DFT results

* Lu4Te3SO3 (space group C2, No. 5): DFT-r2SCAN n at 193 nm 2.180, imaginary part of the refractive index at 193 nm 1.734
* W4Ta7Mo5 (space group P-43m): DFT-PBEsol (remark: doubtful) n at 193 nm 1.010
* SrAu4In (space group F-43m, No. 216), Sr-site K, 25% K doping: DFT-PBEsol (remark: doubtful: two programs disagree under PBEsol) n at 193 nm 1.288
* L12 AgCu3 (space group Pm-3m, No. 221): DFT-r2SCAN (remark: doubtful: two programs disagree under PBEsol) n at 193 nm 1.030
* Li8Rh4AlGa3 (space group P-43m, No. 215): DFT-r2SCAN (remark: doubtful: two programs disagree under PBEsol) n at 193 nm 1.129
* MgHfRhGa (space group F-43m, No. 216): DFT-r2SCAN n at 193 nm 1.460, imaginary part of the refractive index at 193 nm 2.310
* Ru3Pt5Al8 (space group Pm-3m, No. 221): DFT (LDA) n at 193 nm 2.556, imaginary part of the refractive index at 193 nm 1.933
* Mg4HfZr3Rh4Ga4 (space group P-43m): DFT-r2SCAN n at 193 nm 1.282, imaginary part of the refractive index at 193 nm 2.122
* ordered ZrSe0.5S0.5 (space group Pc, No. 7): optB88-vdW (remark: doubtful) n at 193 nm 2.331, imaginary part of the refractive index at 193 nm 2.404